Computed values

Formula & System & Theory & Remark & Result \\
\hline
atomic N adsorbed on bare Si(111), with adatoms and rest atoms (2×2) & adsorbate loading of 0.65 per nm² & r²SCAN+rVV10 & this method missed its lab check & adsorption energy, defined as E(adsorbate/surface) − E(surface) − E(free adsorbate) -5.18 eV; binding energy relative to ½ N$_2$ (negative = more stable than ½ N$_2$) -0.39 eV \\
SiMe2(NMe2)2 adsorbed on bare hexagonal La2O3(0001) & molecularly adsorbed at 0.83 per nm² & ωB97M-V//r²SCAN+rVV10 & not checked against measurements & adsorption energy, defined as E(adsorbate/surface) − E(surface) − E(free adsorbate) -1.18 eV \\
Al(CH$_3$)$_3$ adsorbed on the Al-terminated Al$_3$Ta(110) surface precovered with 17.2 Al atoms/nm² & 1.4 nm² surface supercell & RPBE//rev-vdW-DF2 & the same calculation in rev-vdW-DF2 missed its lab check on clean surfaces & energy of adsorption (negative = exothermic) 0.03 eV \\
EtSH adsorbed on hydroxylated monoclinic ZrO2(-111), with 2.3 terminal OH, 2.3 bridging OH and 2.3 H2O per nm² & molecularly adsorbed at 0.75 per nm² & HSE06-D3//r²SCAN+rVV10 & not checked against measurements & adsorption energy, defined as E(adsorbate/surface) − E(surface) − E(free adsorbate) -1.02 eV \\
PCl$_3$(ads) on bare monoclinic-phase HfO$_2$($\bar{1}$11) & molecularly adsorbed at 0.76 per nm² & HSE06-D3//r²SCAN+rVV10 & not checked against measurements; at best metastable, as a reacted form is lower in r2SCAN+rVV10 & adsorption energy, defined as E(adsorbate/surface) − E(surface) − E(free adsorbate) -1.26 eV \\
IrCl(CO)$_3$ adsorbed on Ir(111) already carrying 15.5 Zn adatoms per square nanometre & 1.03 nm² surface supercell & optB88-vdW//rev-vdW-DF2 & the same calculation in rev-vdW-DF2 missed its lab check on clean surfaces; it may split as it lands & energy of adsorption (negative = exothermic) -1.44 eV \\
CoCl$_2$ adsorbed on the CH$_3$-precovered (6.8 nm⁻²), Co/Si-terminated CoSi(100) surface & 1.17 nm² surface supercell & RPBE//rev-vdW-DF2 & the same calculation in rev-vdW-DF2 missed its lab check on clean surfaces; the layer rearranges into a higher form than its reference, and a lower one may exist & energy of adsorption (negative = exothermic) -0.87 eV; adsorption energy penalty vs. the clean surface (positive = weaker binding) 1.73 eV \\
chd adsorbed on Mo(110) precovered with 10.7 F per nm² & 1.12 nm² cell, chd: 1,3-cyclohexadiene & r²SCAN+rVV10//rev-vdW-DF2 & the same calculation in rev-vdW-DF2 missed its lab check on clean surfaces; the layer rearranges into a higher form than its reference, and a lower one may exist; the layer has a lower arrangement that the search missed & energy of adsorption (negative = exothermic) -2.56 eV; adsorption energy penalty vs. the clean surface (positive = weaker binding) 0.48 eV \\
ScCp2Cl adsorbed on Al/Sc-terminated Al3Sc(111) precovered with 6.9 Cl per nm² & 2.03 nm² surface supercell & rev-vdW-DF2 & this method missed its lab check on clean surfaces; an adsorbed state may be short-lived & energy of adsorption (negative = exothermic) -1.13 eV; adsorption energy penalty vs. the clean surface (positive = weaker binding) 0.27 eV \\
SiH2I2 adsorbed on Si-terminated C54-TiSi2(111) precovered with 4.4 CH3CH(CH3)O per nm² & 1.36 nm² cell & RPBE//rev-vdW-DF2 & the same calculation in rev-vdW-DF2 missed its lab check on clean surfaces; the surface itself rearranges; the layer rearranges into a lower form than its reference; an adsorbed state may be short-lived; the search may have missed a lower arrangement of the layer & energy of adsorption (negative = exothermic) 0.19 eV \\
atomic N adsorbed on GaN(10-10), with one OH on each top Ga and one H on each top N & adsorbate loading of 1.01 per nm² & rev-vdW-DF2//r²SCAN+rVV10 & not checked against measurements; at best metastable, as a reacted form is lower in r2SCAN+rVV10; a bond of the surface opens & adsorption energy, defined as E(adsorbate/surface) − E(surface) − E(free adsorbate) -1.41 eV; binding energy relative to ½ N$_2$ (negative = more stable than ½ N$_2$) 3.75 eV \\
HCOOH adsorbed on fluorinated anatase TiO$_2$(101), with 5.2 terminal F and 5.2 bridging F per nm² & molecularly adsorbed at 0.86 per nm² & RPBE-D3//r²SCAN+rVV10 & not checked against measurements & adsorption energy, defined as E(adsorbate/surface) − E(surface) − E(free adsorbate) -0.13 eV \\
SiMe3(NMe2) adsorbed on bare 4H-SiC(11-20) & molecularly adsorbed at 0.93 per nm² & RPBE-D3//r²SCAN+rVV10 & the same calculation in r2SCAN+rVV10 missed its lab check; at best metastable, as a reacted form is lower in r2SCAN+rVV10 & adsorption energy, defined as E(adsorbate/surface) − E(surface) − E(free adsorbate) -1.57 eV \\
atomic Cl adsorbed on Ni-terminated δ-Ni2Si(100) (axes b < a < c) precovered with 22.9 Ni per nm² & 1.05 nm² surface supercell & rev-vdW-DF2 & this method missed its lab check on clean surfaces & energy of adsorption (negative = exothermic) -3.81 eV; adsorption energy penalty vs. the clean surface (positive = weaker binding) -0.25 eV \\
SiMe4 adsorbed on fluorinated rutile SnO2(110), with 4.7 terminal F and 4.7 bridging F per nm² & molecularly adsorbed at 0.78 per nm² & rev-vdW-DF2//r²SCAN+rVV10 & not checked against measurements; the gap nearly closes, so it's sensitive to the cell and method; depends on the slab's thickness; at best metastable, as a reacted form is lower in r2SCAN+rVV10 & adsorption energy, defined as E(adsorbate/surface) − E(surface) − E(free adsorbate) -0.50 eV \\
Ni(iPr-dad)2 adsorbed on Al/Ni-terminated NiAl(110) precovered with 0.6 iPr-dad per nm² & 1.64 nm² cell, iPr-dad: 1,4-diisopropyl-1,4-diazabutadiene & rev-vdW-DF2 & this method missed its lab check on clean surfaces & energy of adsorption (negative = exothermic) -1.19 eV; adsorption energy penalty vs. the clean surface (positive = weaker binding) -0.03 eV \\
SiMe3Cl adsorbed on bare diamond(100), with symmetric dimers (2×1) & molecularly adsorbed at 0.99 per nm² & RPBE-D3//r²SCAN+rVV10 & the same calculation in r2SCAN+rVV10 missed its lab check; at best metastable, as a reacted form is lower in r2SCAN+rVV10 & adsorption energy, defined as E(adsorbate/surface) − E(surface) − E(free adsorbate) -0.32 eV \\
AlH3(N(CH3)3) adsorbed on Al-terminated γ-TiAl(110) precovered with 8.8 CH3 per nm² & 1.37 nm² surface supercell & r²SCAN+rVV10//rev-vdW-DF2 & the same calculation in rev-vdW-DF2 missed its lab check on clean surfaces; the surface itself rearranges; the layer rearranges into a lower form than its reference; it may split as it lands; the search may have missed a lower arrangement of the layer; may include a further rebuilding of the surface; the layer is metastable; the slab's lower magnetic state isn't used & energy of adsorption (negative = exothermic) -1.75 eV; adsorption energy penalty vs. the clean surface (positive = weaker binding) 0.41 eV \\
Ru(dmpd)2 adsorbed on Ru(10-15) precovered with 1.2 dmpd per nm² & 1.69 nm² cell, dmpd: 2,4-dimethylpentadienyl & optB88-vdW//rev-vdW-DF2 & the same calculation in rev-vdW-DF2 missed its lab check on clean surfaces; an adsorbed state may be short-lived & energy of adsorption (negative = exothermic) -3.16 eV; adsorption energy penalty vs. the clean surface (positive = weaker binding) 1.26 eV \\
Ta(NtBu)(NEt2)3 adsorbed on fluorinated bixbyite In2O3(111), with 3.4 bridging F per nm² & molecularly adsorbed at 0.56 per nm² & HSE06-D3//r²SCAN+rVV10 & not checked against measurements; a bond of the surface opens & adsorption energy, defined as E(adsorbate/surface) − E(surface) − E(free adsorbate) -1.80 eV \\
AlEt3 adsorbed on bare bixbyite Y2O3(111) & molecularly adsorbed at 0.52 per nm² & r²SCAN+rVV10 & not checked against measurements; counts from the monomer, though the vapour can be largely dimers & adsorption energy, defined as E(adsorbate/surface) − E(surface) − E(free adsorbate) -3.31 eV \\
H2 adsorbed on Al-terminated Al3Ti(110) precovered with 6.4 I per nm² & 1.4 nm² cell & r²SCAN+rVV10//rev-vdW-DF2 & the same calculation in rev-vdW-DF2 missed its lab check on clean surfaces; the layer has a lower arrangement that the search missed & energy of adsorption (negative = exothermic) -0.05 eV; adsorption energy penalty vs. the clean surface (positive = weaker binding) 0.00 eV \\
SiH3N(CH3)2 adsorbed on Ru/Si-terminated CsCl-type RuSi(110) precovered with 4.1 N(CH3)2 per nm² & 0.97 nm² surface supercell & r²SCAN+rVV10//rev-vdW-DF2 & the same calculation in rev-vdW-DF2 missed its lab check on clean surfaces; the surface itself rearranges; the layer rearranges into a higher form than its reference, and a lower one may exist; a pose with a barely broken bond is lower; an adsorbed state may be short-lived & energy of adsorption (negative = exothermic) -1.09 eV \\
WOCl$_4$ adsorbed on (112)-oriented, Si-terminated tetragonal WSi$_2$ after prior adsorption of 12.1 O atoms/nm² & 1.24 nm² surface supercell & RPBE//rev-vdW-DF2 & the same calculation in rev-vdW-DF2 missed its lab check on clean surfaces; the surface itself rearranges; it may split as it lands; may include a further rebuilding of the surface & energy of adsorption (negative = exothermic) -0.09 eV \\